| crystal | symmetry | theory | bulk modulus [GPa] |
|---|---|---|---|
| Zr2Fe2Ir4CoNi3Ga4 | Fmm2 | PET-OMat-S (machine-learned potential) | 180 |